Computed values

formula, symmetry, system, method, remark, theoretical smallest direct gap [eV]
GeSi₅N₈, Pm, -1% [010] uniaxial strain, HSE06@PBE, -, 5.890
MoSeTe, R3m, -, WC, -, 1.294
HfZrO₄ (hafnium zirconium oxide), P4̄m2, +1% [001] uniaxial strain, GW (G0W0 from LDA), -, 6.152
cubic GeTe, Fm3̄m, -, LDA, doubtful: the gap is so narrow that the bands may be crossed or inverted, 0.122